DFT results

Calculations on Ta6W2Ir (R-3) with r2SCAN yield a shear modulus of 89 GPa and a Young's modulus of 239 GPa.

Calculations on NdMg3 (P63/mmc) with PBE yield a shear modulus of 11 GPa and a Young's modulus of 31 GPa.

With r2SCAN, we obtain for EuCd2Sb2 (P-3m1) a shear modulus of 21.6 GPa and a Young's modulus of 56 GPa.

Calculations on Han purple (I4/mmm) with r²SCAN+rVV10 yield a shear modulus of 33 GPa and a Young's modulus of 89 GPa.

With r2SCAN, we obtain for CaPt5Zn2 (I4/mmm) a shear modulus of 57 GPa and a Young's modulus of 153 GPa.

Calculations on CaRh2O4 (Pnma) with r2SCAN yield a shear modulus of 88 GPa and a Young's modulus of 230 GPa.

Calculations on LaAuZnGe (Cmcm) (non-spin-polarized) with r2SCAN yield a shear modulus of 30 GPa and a Young's modulus of 81 GPa.

With r²SCAN+rVV10, we obtain for La2MnO2Cl4 (P-4m2) a shear modulus of 19 GPa and a Young's modulus of 50 GPa.

With r2SCAN, we obtain for YCoB4 (Imma) a shear modulus of 163 GPa and a Young's modulus of 388 GPa.

Calculations on NaEuS2 (R-3m) with r2SCAN yield a shear modulus of 26 GPa and a Young's modulus of 65 GPa.

With r²SCAN+rVV10, we obtain for K2HgIBr3 (P21) a shear modulus of 5 GPa and a Young's modulus of 13 GPa.

With r2SCAN, we obtain for LaEuHf2N4 (R-3m) a shear modulus of 131 GPa and a Young's modulus of 318 GPa.